Simulation summary

We ran HSE06 hybrid DFT on the (100) surface of Pd3In2Sb [Cmcm] (12.2 Å film) (remark: doubtful: it includes the strain energy of another functional's geometry) and found that its surface energy per unit area is 1.01 J m⁻².
When the ScTiN(100) surface [Pnma] (10.6 Å thick) is calculated with r2SCAN meta-GGA (remark: doubtful: the cells may differ in a second way, such as a distortion that only some of them made, so their differences needn't come from the stated change), the surface energy per unit area is 1.81 J m⁻².
When the (0001) surface of Co3Ga4 [R-3m] (6.4 Å film) is calculated with PET-OMat-S (machine-learned potential), the surface energy per unit area is 1.28 J m⁻².
We ran r2SCAN meta-GGA on the magnesium boronitride(110) surface [P4/mmm] (10.9 Å thick) and found that its surface energy per unit area is 0.82 J m⁻².
We ran DFT (PBEsol) on the (100) surface of Sr2Pd4As3 [I-4m2] (8.5 Å film) and found that its surface energy per unit area is 1.12 J m⁻².
When the Cs$_2$VF$_4$(100) surface [I4/mmm] (4.2 Å thick) is calculated with DFT (PBEsol) (remark: not the ground state), the surface energy per unit area is 0.33 J m⁻².
We ran HSE06 hybrid DFT on the (110) surface of LiNbOsSn [F-43m] (11.1 Å film) (remark: doubtful: it includes the strain energy of another functional's geometry) and found that its surface energy per unit area is 2.25 J m⁻².
When the ordered Hg$_{0.6}$Zn$_{0.4}$Te(11-20) surface [R3m] (4.5 Å thick) is calculated with r2SCAN meta-GGA, the surface energy per unit area is 0.15 J m⁻².
When the Ca$_2$PdIn(110) surface [P4/mmm] (5.0 Å thick) is calculated with r²SCAN+SOC, the surface energy per unit area is 0.63 J m⁻².
When the IrIn$_3$(100) surface [Pnma] (11.2 Å thick) is calculated with HSEsol (remark: doubtful: it includes the strain energy of another functional's geometry), the surface energy per unit area is 1.33 J m⁻².
When the (010) surface of Ag3Cu4 [Cm] (6.9 Å film) is calculated with EAM (force field), the surface energy per unit area is 1.22 J m⁻².
When the YScSe$_2$(11-20) surface [P-3m1] (9.5 Å thick) is calculated with HISS (remark: doubtful: it includes the strain energy of another functional's geometry), the surface energy per unit area is 0.98 J m⁻².